r2SCAN with HSE06's shift gives amorphous Ge13Te45Se42 (remark: a learned potential made the glass) a refractive index at 1550 nm of 3.534.